Calculated properties

AlZrTaO6 in P42nm, neutral O vacancy (site 3 of 3), 36-atom cell, from the pure elements
functional: DFT (PBEsol)
formation energy: 6.67 eV

Ag2HgSiSe2Te2 in C2, neutral Ag interstitial, 32-atom cell, from the pure elements
functional: vdW-DF2
remark: doubtful: it includes the strain energy of another functional's geometry
formation energy: 1.85 eV

ordered PdSe0.5S1.5 in Pc, no. 7, neutral Se vacancy defect (Vac_{Se}), 24-atom supercell, referenced to the pure elements
functional: r2SCAN+rVV10
formation energy: 2.18 eV

IrNiGe2 in Pmc2_1, no. 26, neutral Ge vacancy defect (Vac_{Ge}) (next to 2 Ge, 4 Ir and 2 Ni), 32-atom supercell, referenced to the pure elements
functional: DFT (r2SCAN)
formation energy: 2.80 eV

La2AuAl6Ge4 in R-3m, neutral Al-on-Ge antisite (site 1 of 2), 52-atom cell, from the pure elements
functional: DFT (PBEsol)
formation energy: 1.05 eV

Co2PdAl3 in P4/mmm, neutral Pd vacancy, 24-atom cell, from the pure elements
functional: hybrid DFT (HSE06)
remark: doubtful: it includes the strain energy of another functional's geometry
formation energy: 2.04 eV

L12 LaSn3, neutral Sn self-interstitial (Sn_{i}), 32-atom supercell, Sn-rich conditions
functional: DFT (PBEsol)
formation energy: 1.73 eV

ZrPdIn2 in P4/mmm, no. 123, neutral Zr antisite on the Pd site (Zr_{Pd}), 32-atom supercell, referenced to the pure elements
functional: hybrid DFT (HSE06)
remark: doubtful: it includes the strain energy of another functional's geometry
formation energy: 2.00 eV

IrPt6Pd in P4/mmm, no. 123, neutral Pd vacancy defect (Vac_{Pd}), 32-atom supercell, referenced to the pure elements
functional: GAM
remark: doubtful: it includes the strain energy of another functional's geometry
formation energy: 1.13 eV

Cs2SnCl2I2 in I4/mmm, neutral Sn-on-I antisite, 35-atom cell, from the pure elements
functional: DFT (PBEsol)
formation energy: 4.15 eV

La2PoH4 in R-3m, no. 166, neutral La vacancy defect (Vac_{La}), 49-atom supercell, referenced to the pure elements
functional: DFT (r2SCAN)
formation energy: 7.46 eV

Ga8Se3S5 in P1, neutral Ga vacancy (site 1 of 8), 32-atom cell, from the pure elements
functional: rVV10
formation energy: 2.97 eV